DFT results

Formula & Symmetry & System & Functional & Strain-induced change in total energy [meV atom⁻¹] & Mean in-plane stress (negative in compression) [GPa] \\
\hline
B$_{4}$PAsSb$_{2}$ & I-42m, No. 121 & under biaxial strain of +3% in the (001) plane, other dimensions fixed & TM & 24.13 & 8.159 \\
sphalerite zinc selenide & - & -2% (110) biaxial strain & PET-MAD-S 1.6 (machine-learned potential) & 6.971 & -2.496 \\